crystal, space group, case, functional, result, experiment
LiCrV₂S₄, P3m1, -, r²SCAN, volume 15.8 A^3/atom, -
Sr₂SiS₄, Fddd, -, r2SCAN+rVV10, formation energy per atom -1.77 eV/atom, -
In2AlSb3, I-4m2, -, Boltzmann equation in r2SCAN+rVV10, "relative coherence contribution to the lattice thermal conductivity at 300 K (BTE, r2SCAN) 0.62 %; ratio of the largest to the smallest principal lattice thermal conductivity at 300 K in r2SCAN with van der Waals interactions 1.7; lattice thermal conductivity along the least conductive direction at 300 K (dispersion-corrected r2SCAN) 8.02 W m⁻¹ K⁻¹; mean phonon Γ/ω (r2SCAN+vdW, 300 K) 0.8 %; r2SCAN BTE lattice thermal conductivity at 300 K, averaged over x, y and z 11.76 W m⁻¹ K⁻¹", -
Ca2PtH2, P-3m1, -, HSE, total magnetic moment per atom 0.00 Bohr magnetons per atom, -
SrThOs4Si4, P4/mmm, -, "r2SCAN, with independent particles", film k at 193 nm 2.02; film RI at 193 nm 1.90; thickness for OD 3 at 193 nm 53 nm, -
(100) ordered Mg₀.₅Zn₀.₅Sb₂ surface, P4₁, -, r²SCAN, γ_surf 0.50 J/m2, -
NiCuAl₄, P4/mmm, -, r²SCAN, formation energy per atom -0.34 eV/atom, -
behierite (TaBO₄), -, temperature: 300, HSE, "lattice thermal conductivity along the most conductive direction at 300 K from the Boltzmann transport equation with HSE06 55.72 W m⁻¹ K⁻¹; isotropic average of κl at 300 K in the absence of isotopic disorder (HSE06 Boltzmann transport calculation) 48.59 W m⁻¹ K⁻¹; relative contribution of four-phonon processes to the scattering of heat-carrying modes at 300 K, from the Boltzmann transport equation with HSE06 2.4 %; Λ at κ_cum/κL = 0.5 (HSE06 phonon BTE, 300 K) 199.9 nm; lattice thermal conductivity along the a axis at 300 K from the Boltzmann transport equation with HSE06 44.77 W m⁻¹ K⁻¹; lattice contribution to the thermal conductivity along b at 300 K (Boltzmann transport, HSE06 hybrid functional) 44.77 W m⁻¹ K⁻¹", -
(112̄0) K₄Sn₂Sb₂BrCl surface, R3m, -, r2SCAN+rVV10, ionization potential (IP) 3.69 eV, -
2H-WTe₂, -, "temperature: 900, carriers: electrons, doping: 19", strained cells' stresses (r2SCAN+rVV10), longitudinal modulus CL as entered in AMSET 84 GPa, -
As₂S₃, R3c, -, r2SCAN+rVV10, formation energy per atom -0.15 eV/atom, "As2S3 (α, orpiment, P21/c): formation enthalpy = -85.8 kJ/mol (298.15 K)"
PbThMo₁₀Re₂Se₆S₁₀, P1̄, element: Th, "r2SCAN, harmonic", "softest optical mode frequency at the Γ point (r2SCAN, negative for an unstable mode) 23 cm⁻¹; highest Γ-point phonon frequency without LO-TO splitting (r2SCAN) 448 cm⁻¹; ω_min at cell-doubling q-points (r2SCAN, negative if imaginary) 19 cm⁻¹; frequency of the most unstable phonon mode from r2SCAN (negative, or 0 if all modes are stable) 0 cm⁻¹; r²SCAN maximum phonon frequency ω_max 450 cm⁻¹; average phonon frequency (r2SCAN) 224 cm⁻¹", -
TaP, P-6m2, spin-orbit: if heavy, "the Boltzmann equation for a metal (r2SCAN, scaled by Ziman's formula, with PBEsol's spin-orbit correction)", "r2SCAN Ziman electron-phonon resistivity at 77 K, SOC-corrected where applicable 3.15 μΩ·cm", -
Cs3CuO3, P21/c, -, r2SCAN+U, calculated density 5.34 g/cm³; energy relative to competing phases 51 meV per atom, -
YGeAsO₆, P312, -, HSE, calculated band gap Eg 6.09 eV, -
Nb₂SiTe₄, P2₁/c, temperature: 300, "Boltzmann equation in PET-MAD, on a structure that the potential relaxed and DFT didn't", "average phonon thermal conductivity at 300 K from Boltzmann transport with an ML potential 8.50 W m⁻¹ K⁻¹; highest principal lattice thermal conductivity at 300 K from the Peierls–Boltzmann equation with a machine-learned force field 12.86 W m⁻¹ K⁻¹; lowest directional lattice thermal conductivity at 300 K from the Boltzmann transport equation with a machine-learning interatomic potential 0.83 W m⁻¹ K⁻¹; ratio of maximum to minimum directional lattice thermal conductivity at 300 K from the Boltzmann transport equation with a machine learning interatomic potential 15.58; κL,avg (300 K, isotopically pure, BTE, MLIP) 8.61 W m⁻¹ K⁻¹; mean relative phonon linewidth at 300 K (BTE, machine-learning potential) 1.30 %", -